DFT results

Compound  System  Theory  Remark  ΔEB(Ga 1s, initial state) with respect to the pristine-film Ga average [eV]  Initial-state Ga 1s core-level shift (CLS) from the same atom's binding energy in the pristine structure [eV]
InGaZnO4 in the amorphous phase  Ga atom (bonded to 4 O; 3.01 Å from the defect) at an O vacancy (charge +2; the missing O was bonded to 2 Ga and 1 Zn; nearest metals Ga at 2.3 Å, Zn at 2.6 Å, Ga at 3.0 Å, Ga at 3.4 Å and Zn at 3.4 Å)  r²SCAN  not checked against measurements; a learned potential made the glass; without the cell's charged background, about 0.2 eV higher per unit of positive charge; with the core hole its sign may differ  -0.02  0.08
amorphous Ga2O3  Ga atom (bonded to 4 O; 3.69 Å from the defect) at an O vacancy holding one H (charge -1; as H on metal; the missing O was bonded to 3 Ga; nearest metals Ga at 1.1 Å, Ga at 1.6 Å, Ga at 2.5 Å, Ga at 3.1 Å and Ga at 3.4 Å)  r²SCAN  not checked against measurements; a learned potential made the glass; metals trap two of the electrons, and in HSE06 such forms are almost never as stable as charge +1; without the cell's charged background, about 0.2 eV higher per unit of positive charge; with the core hole its sign may differ  0.21  0.02